formula  symmetry  method  remark  ΔH_f [eV/atom]
Ba2TiTaO6  P4/mmm  DFT-PBE  -  -3.05
Ba2HfTe4  I4/mmm  PW91  doubtful: it includes the strain energy of another functional's geometry  -1.30
AlBSb2  C2/m  DFT (LDA)  -  0.34
RbAu3Se2  P-3m1  DFT-PBE  -  -0.46